## Ag2AlGaTe4 (I-4)
PBE results
bulk modulus: 42 GPa

## Mo6C5 (C2/m), (110) surface, 13.3 Å film
r2SCAN results
density of states within about 0.2 eV of the Fermi level: 0.551 states/eV per atom

## B1 lead selenide, neutral antisite Pb on the Se sublattice, 32-atom cell, Se-rich
PBE results
defect formation energy: 3.7 eV

## rhombohedral InGaTe$_{2}$ (No. 166)
r2SCAN results
lattice constant a: 4.274 Å
lattice constant c: 21.06 Å

## B2 LiHg, substitutional Pb on the Hg site, 1 in 16
r2SCAN results
density of states within about 0.4 eV of the Fermi level: 0.297 states/eV per atom

## CaCdF4 (P4/mmm)
PET-OMat-S (machine-learned potential) results
remark: doubtful: the cell and its end members may not have kept one structure
energy of mixing from CaF2 and CdF2 in the Fm-3m structure: 0.222 meV/atom

## orthorhombic Pb$_{2}$SSe (No. 31)
r2SCAN results
remark: doubtful: it includes the strain energy of another functional's geometry
energy of formation: -0.7 eV per atom

## monoclinic Sn$_{4}$GeSeTe$_{4}$ (No. 8), neutral antisite Se on the Sn sublattice (site 4 of 4), 30-atom cell
HSE06 results
remark: doubtful: the step to a band edge, which was taken from another method's bands, may not hold here
calculated gap between filled and empty levels: 0.000 eV

## triclinic LiAg$_{3}$Mg$_{2}$C$_{4}$O$_{12}$ (No. 1)
PBEsol results
density: 4.374 g/cm³
mean distance to the nearest neighbour: 1.536 Å
lattice constant a: 4.910 Å
lattice constant b: 6.312 Å
lattice constant c: 7.969 Å
mean distance from Ag to its 3 nearest neighbours: 2.343 Å

## triclinic InGa$_{4}$Al$_{2}$Sb$_{7}$ (No. 1), substitutional Ge on the Al site (site 2 of 2), 1 in 4
PBEsol results
remark: doubtful: it includes the strain energy of another functional's geometry
substitution energy: 0.9 eV

## tetragonal Cu$_{2}$STe (No. 99)
r2SCAN results
remark: doubtful: it includes the strain energy of another functional's geometry
energy of formation: -0.1 eV per atom

## silicon nitride, (0001) slab, about 7 Å thick
HSE06@PBE results
calculated band gap: 3.3 eV

## tetragonal niobium digermanide (No. 139), (001) surface plane, 17.0 Å film
PBEsol results
mean distance to the nearest neighbour: 2.687 Å
distance between the film's outermost nuclei: 15.07 Å
shortest distance between two atoms: 2.617 Å

## trigonal HgZnS$_{2}$ (No. 156)
PET-OMat-S+D3(BJ) (machine-learned potential) results
energy of formation: -0.5 eV per atom

## fcc Ca (Fm-3m), (110) surface, 13.5 Å film
PET-OMAD-S (machine-learned potential) results
surface energy: 0.5 J/m²

## rhombohedral YGaO$_{3}$ (No. 161)
MACE-MPA-0 (machine-learned potential) results
elastic constant C44: 58.04 GPa
highest zone-centre vibration of the computed cell: 641.4 cm⁻¹
Poisson's ratio (Hill average): 0.284
longitudinal speed of sound in a polycrystal: 5.905 km/s
transverse speed of sound in a polycrystal: 3.244 km/s
elastic Debye temperature: 473.3 K

## monoclinic MgH$_{4}$ZnO$_{4}$ (No. 10), free-standing 2D crystal, 1 layer
LDA results
ionization potential: 3.9 eV

## trigonal Pb$_{3}$S$_{2}$Se (No. 164), (11$\bar{2}$0) surface plane, 6.3 Å film
LDA results
work function: 4.4 eV

## rhombohedral Al1 Ga2 In1 O6 (#146)
LDA results
remark: doubtful: it includes the strain energy of another functional's geometry
energy of formation: -2.3 eV per atom

## rhombohedral Na$_{2}$Li$_{2}$TeSe (No. 160), (11$\bar{2}$0) surface plane, 11.8 Å film
PBEsol results
ionization potential: 4.6 eV

## rhombohedral Al$_{7}$P$_{4}$As$_{3}$ (No. 160), neutral P monovacancy (site 2 of 4), 42-atom cell, from the pure elements
PBE results
defect formation energy: 4.1 eV

## hexagonal molybdenum ditelluride, free-standing 2D crystal, 2 layers
r²SCAN+rVV10 results
mean distance to the nearest neighbour: 2.723 Å
height between the outermost atoms: 10.72 Å
mean spacing of the layers: 7.129 Å

## VSe (P63/mmc), (11-20) surface, 3.6 Å film
PBEsol results
remark: not the ground state
surface energy: 0.4 J/m²

## orthorhombic La$_{2}$Mg$_{5}$Cd$_{3}$ (No. 21)
PBEsol results
remark: doubtful: the cell and its end members may not have kept one structure
energy of mixing from LaCd4 and LaMg4 in the I4/mmm structure: -15.49 meV/atom